Calculated properties

With DFT-PBEsol, we obtain for a (11-20) film of WTiC2 (film thickness ~8 Å, {110}-oriented with respect to the parent cubic axes, Nb in place of the outermost Ti) a mean distance to the closest neighbouring atom of 2.092 Å, a geometric thickness (center to center of the outermost atoms) of 6.296 Å and a first-neighbor distance from a substitutional site to the film's host atoms of 2.086 Å.

Calculations on substitutional gallium on the iron site in Ni3Fe [P4/mmm] (25% Ga-doped, under +2.4% (001) epitaxial strain) with DFT-PBEsol yield a density of electronic states g(E) within roughly 0.4 eV on either side of the Fermi level of 0.855 states/eV per atom, a spin polarization near the Fermi level of -46.24 %, a net spin magnetization integrated over the cell of 14.43 μ_B and a maximum spin magnetic moment on a single atom of 2.797 μ_B.

Calculations on a (0001) film of CrSn2 (slab thickness of about 7 Å) with DFT-PBE (remark: doubtful) yield a spin polarization near the Fermi level of -8.03 %.

Calculations on HfZrTiSe6 [P3m1] with PBE+D3(BJ) yield a density of electronic states g(E) within roughly 0.4 eV on either side of the Fermi level of 0.221 states/eV per atom.

Calculations on NaAsH6 [R-3m] with DFT-PBE yield a volume per atom of 9.5 Å³ per atom.

Calculations on cubic zirconium mononitride with DFT-PBE yield a density of electronic states g(E) within roughly 0.2 eV on either side of the Fermi level of 0.322 states/eV per atom and an average band velocity magnitude at E_F of 10.50 10⁵ m/s.

With PW91, we obtain for the (11-20) Ge4SiC3 surface [P3m1] (d_slab = 8.4 Å) a density of electronic states g(E) within roughly 0.2 eV on either side of the Fermi level of 0.281 states/eV per atom.

With DFT-PBEsol, we obtain for a (100) film of MoO2 (molybdenum dioxide) (slab thickness of about 9 Å) (remark: doubtful: the run may have ended in a false, metastable or unconverged electronic or spin state) a density of electronic states g(E) within roughly 0.2 eV on either side of the Fermi level of 0.869 states/eV per atom, a spin polarization near the Fermi level of 26.72 % and a maximum spin magnetic moment on a single atom of 0.929 μ_B.

With DFT-PBE, we obtain for Y3InN4 [R-3m] (+1.2% biaxial strain in the (0001) plane ({111} of the parent cubic lattice)) a lattice parameter along the a axis of 3.499 Å and a c lattice constant of 32.94 Å.

With DFT-PBE, we obtain for Sn2Si3Ge5 [P3m1] a formation energy per atom of 0.09 eV per atom.

With PET-OMat-S (machine-learned potential), we obtain for the (11-20) NbVC surface [P3m1] (d_slab = 4.5 Å) a specific surface energy of 2.87 J/m2.

Calculations on RuCo2 [P-3m1] with vdW-DF-C09 yield a density of electronic states g(E) within roughly 0.2 eV on either side of the Fermi level of 1.526 states/eV per atom, an average band velocity magnitude at E_F of 3.133 10⁵ m/s, a spin polarization near the Fermi level of -23.57 % and a maximum spin magnetic moment on a single atom of 1.374 μ_B.

With DFT-PBEsol, we obtain for FeCu4Al5 [C2/m] a density of electronic states g(E) within roughly 0.2 eV on either side of the Fermi level of 0.416 states/eV per atom, a spin polarization near the Fermi level of -17.79 % and a maximum spin magnetic moment on a single atom of 0.742 μ_B.

With DFT-r2SCAN, we obtain for Fe2Co3Ni3 [Pmmm] a volume per atom of 10.9 Å³ per atom.

Calculations on the (100) surface of LiGaS2 [Pna21] (9.8 Å film) with HSE06@PBE yield a calculated band gap E_g of 3.61 eV. In experiments on bulk LiGaS2 (Pna21), the band gap is 4.15 eV.

Calculations on LaYTa2O8 [P2] with DFT-PBEsol yield an effective mass of electrons of 1.66 m₀.

Calculations on substitutional nitrogen on the carbon site (site 4 of 5) in SiC (silicon carbide) [P3m1] (substitution level 1/20) with rSCAN (remark: doubtful) yield a net spin magnetization integrated over the cell of 0.125 μ_B and a maximum spin magnetic moment on a single atom of 0.006 μ_B.

With DFT-r2SCAN, we obtain for the (001) MoSi2-type Hf2Cu surface [I4/mmm] (d_slab = 5.5 Å) a calculated band gap E_g of 0.00 eV.

With PBE0@PBE, we obtain for the (11-20) MgZnO2 surface [P3m1] (d_slab = 9.9 Å) a calculated band gap E_g of 4.51 eV. As measured, Mg0.5Zn0.5O (alloy) has a band gap of 4.5 eV (film).

Calculations on substitutional selenium on the sulfur site in a sheet of WS2 (tungsten disulphide) (substitution level 1/24) with DFT-HSE06 yield a calculated largest energy gap near the Fermi level of 2.285 eV and a calculated HOMO-LUMO energy gap ΔE_HL of 2.285 eV.

Calculations on the (11-20) hexagonal close-packed rhenium surface (d_slab = 4.1 Å) with DFT-PBE yield a calculated band gap E_g of 0.00 eV. In the lab, bulk Re (P63/mmc) shows a band gap of 0 eV (a metal, no gap).

Calculations on substitutional silicon on the aluminum site in NaCl-type aluminum arsenide (substitution level 1/16) with DFT-PBEsol yield a ΔE_sub of 0.76 eV.

Calculations on Sc4InN5 [Immm] with DFT-PBE (remark: doubtful) yield a ⟨ε_∞⟩ of 10.26.

With DFT-HSE06, we obtain for a sheet of Cr2Si2TeS5 (remark: not the ground state) a magnetic moment of 0.60 μ_B/atom.

With RPBE, we obtain for the (010) surface of HfMoAs4 [Cm] (5.0 Å film) an E_vac − E_F of 4.06 eV.

With DFT-PBE, we obtain for the (10-10) MgLiP surface [P-62m] (d_slab = 17.0 Å) an ionization potential of 3.81 eV.

Calculations on ilmenite-type LiNbO3 [R-3] with MACE-MPA-0+D3(BJ) (machine-learned potential) yield a formation energy per atom of -2.65 eV per atom. Measurements on LiNbO3 (hexagonal, R3c) find a formation enthalpy of -1365.2 kJ/mol (298 K).

Calculations on Al3GaSb4 [P-43m] with PBE+D4 yield an alloy formation enthalpy from the F-43m parent compounds GaSb and AlSb of 3.439 meV atom⁻¹.

With DFT (LDA), we obtain for a sheet of WMoSe4 [Pmma] (1 layer) an effective mass of electrons of 0.51 m₀.

With DFT-PBEsol, we obtain for a (001) film of HfC (hafnium monocarbide) (ca. 12 Å thick, outermost hafnium exchanged for niobium) an E_vac − E_F of 3.75 eV.

With DFT-r2SCAN, we obtain for a sheet of InS (indium monosulfide) an ionization potential of 6.69 eV.

With DFT-PBE, we obtain for BaAg2S2 [P-3m1] a formation energy per atom of -0.88 eV per atom.